DFT results

crystal, system, method, remark, energy of the crystal that it was cut from relative to the bulk monoclinic (P21/c) phase [meV per cation]
"substrate-free HfO2 film with a thickness of 4 cation layers, cut parallel to the (010) plane of the polar Pca21 crystal", "bulk polarization along c, pristine surfaces", LDA on r2SCAN+rVV10 geometries, not checked against measurements, 48.6